| crystal | case | theory | remark | solute-induced change in the work of separation per solute atom in the Rice-Wang model, lowest-energy site on either fracture surface (negative = embrittling) [eV] |
|---|---|---|---|---|
| K segregated at the Σ5 (310)[001] symmetric tilt grain boundary in fcc Au | one segregated atom for every 0.54 nm² of boundary | PBEsol | only its sign in r2SCAN was checked against measurements | -1.65 |